Calculated properties

Cr2 O8 Sc1 Tl1 [P-3m1]; DFT-r2SCAN; Vzz at the Cr nucleus: -0.44 ×10²¹ V/m²; EFG asymmetry parameter η at the Cr site: 0.00; Cr quadrupolar coupling constant CQ (absolute value): 1.59 MHz; position of the highest-frequency peak in the chromium NQR spectrum: 0.793 MHz
Bi1 F1 O1 [P21/c]; DFT-r2SCAN; per-atom electron population of the occupied F(2p) states: 5.7; VBM-referenced center of mass of the occupied F 2p partial DOS: -3.45 eV
In1 Ir1 Mg4 [C2/c]; DFT-r2SCAN; minimum Mg–Ir interatomic distance: 2.65 Å; minimum Mg–In interatomic distance: 2.96 Å
Au5 Y3 [P-62m]; DFT-r2SCAN; free-carrier plasma energy without interband screening: 3.68 eV; lowest principal unscreened plasma frequency: 3.33 eV; ħω of the lowest plasmon: 10.73 eV; negative of the ratio of the real to the imaginary part of the permittivity at 633 nm: 0.31; total solar absorptance of an opaque surface: 38 %; VLT (10 nm film): 37 %
C12H6O4S2 [P21/c]; r²SCAN+rVV10 shifted to the HSE06 gap; refractive index at 589 nm in a direction 46° from the a axis: 2.00; refractive index at 589 nm for light polarized along b: 2.06; n(589 nm) at 25° from c: 2.19
Cl5 Fe1 Na1 [C2/c]; r²SCAN+U+rVV10; minimum Fe–Cl interatomic distance: 2.24 Å; minimum Na–Cl interatomic distance: 2.78 Å
V4NiGa [Cmmm]; DFT-r2SCAN; mean net atomic charge of V from Bader analysis: 0.32 e; mean net atomic charge of Ni from Bader analysis: -0.86 e; mean net atomic charge of Ga from Bader analysis: -0.43 e
As2 Lu1 Ni4 [P42/mnm]; DFT-r2SCAN; intensity reflection coefficient at 450 nm: 44 %; intensity reflection coefficient at 550 nm: 46 %; intensity reflection coefficient at 633 nm: 52 %; intensity reflection coefficient at 650 nm: 52 %
Mg1 Zn6 Zr5 [Immm]; DFT-r2SCAN; cell volume per atom: 18 A^3/atom
Ca1 Sn1 [I4/mmm]; DFT-r2SCAN; N(EF) including spin-orbit coupling: 0.34 per eV per atom
Br6 K2 Li1 Pu1 [P21/c]; r²SCAN+U; net spin moment: 0.5 μB per atom
ScAsS [P4/nmm]; DFT-r2SCAN; interband imaginary permittivity ε″ at 0.5 eV: 1.9; interband imaginary permittivity ε″ at 0.75 eV: 1.2; interband imaginary permittivity ε″ at 1 eV: 3.8; interband imaginary permittivity ε″ at 1.25 eV: 3.6; interband imaginary permittivity ε″ at 1.5 eV: 13; interband imaginary permittivity ε″ at 2 eV: 12
Li2 Np1 S6 Zr2 [C2/m]; DFT-r2SCAN; cell volume per atom: 21 A^3/atom
Co1 S1 Se1 [P213]; DFT-r2SCAN; DOS at the Fermi level: 0.29 per eV per atom
Co1 Ge2 Sr1 Zn1 [I-4m2]; DFT-r2SCAN; (ρλ)_max (worst transport axis): 52.4 ×10⁻¹⁶ Ω m²
AgMgZnF6 [C2/c]; DFT-r2SCAN; mean net atomic charge of Ag from Bader analysis: 1.32 e; mean net atomic charge of Mg from Bader analysis: 1.79 e; mean net atomic charge of Zn from Bader analysis: 1.52 e; mean net atomic charge of F from Bader analysis: -0.77 e
Pd3 Pt1 Zn4 [Pmmm]; DFT-r2SCAN; N(EF) including spin-orbit coupling: 0.28 per eV per atom
C1 Ca1 Mn2 Si2 [P4/mmm]; DFT-r2SCAN; interband imaginary permittivity ε″ at 0.5 eV: 25; interband imaginary permittivity ε″ at 0.75 eV: 40; interband imaginary permittivity ε″ at 1 eV: 44; interband imaginary permittivity ε″ at 1.25 eV: 32; interband imaginary permittivity ε″ at 1.5 eV: 25; interband imaginary permittivity ε″ at 2 eV: 21
Al4 Ge9 Sr7 [Fmm2]; DFT-r2SCAN; Drude plasma frequency: 1.84 eV; RMS Fermi velocity: 3.03 ×10⁵ m/s; interconnect figure of merit ρλ: 48.1 ×10⁻¹⁶ Ω m²; minimum unscreened plasma frequency: 1.05 eV; maximum plasma frequency: 2.48 eV; ρ × λ (best axis): 29.9 ×10⁻¹⁶ Ω m²
Co2 Sc2 Zn15 [R-3m]; DFT-r2SCAN; largest sphere-integrated spin magnetic moment: 1.65 Bohr magnetons
Hf2 Mg1 Pd3 [P4/mmm]; DFT-r2SCAN; Hf quadrupolar coupling constant CQ (absolute value): 23.4 MHz; position of the highest-frequency peak in the hafnium NQR spectrum: 5.00 MHz
Mn1 Ru4 V5 [P4/mmm]; DFT-r2SCAN; DOS at the Fermi level: 0.91 per eV per atom
La1 Mn2 O12 Sr3 Ti2 [R-3m]; r²SCAN+U; me* in the ab plane: 2.0 mₑ; effective mass of electrons along the crystallographic c axis: 2.0 mₑ
As1 Bi1 Mg2 Na2 [P4mm]; DFT-HSE06; theoretical energy band gap: 0.9 eV
Ag2 Ba1 Sb1 Se4 [I222]; r²SCAN+rVV10; per-atom electron population of the occupied Sb(5p) states: 2.5; per-atom electron population of the occupied Se(4p) states: 4.8; selenium 4p band centre (filled states only, Fermi level at zero): -3.21 eV
MnAlF5 [C2/c]; r²SCAN+U; ⟨V_Bader⟩(Mn): 10.1 Å^3; ⟨V_Bader⟩(Al): 3.0 Å^3; ⟨V_Bader⟩(F): 14.2 Å^3
Ca8AuAs5 [I-4]; DFT-HSE06; theoretical energy band gap: 1.5 eV
Mo1 V2 W1 [Fm-3m]; DFT-r2SCAN; elastic constant C11: 397 GPa; elastic constant C12: 173 GPa; elastic constant C44: 42.5 GPa
Rh3 Ru5 [Pmm2]; DFT-r2SCAN; ε′(633 nm): -11; imaginary part of the dielectric function at 633 nm: 50
Ce1 Fr3 O8 P2 [P-3m1]; r²SCAN+U; fully spin-polarised energy range at the top of the valence band: 2.27 eV; opposite-spin CBM relative to the overall CBM: 0.56 eV
NiVSbO6 [P-31c]; DFT-HSE06; theoretical energy band gap: 2.5 eV
Cs3 F7 Ge1 [P4/mbm]; r²SCAN shifted to the HSE06 gap; refractive index n (λ → ∞): 1.49; high-frequency relative permittivity: 2.22; 589 nm refractive index: 1.50; long-wavelength refractive-index anisotropy: 0.002; 589 nm birefringence: 0.002; Vd: 90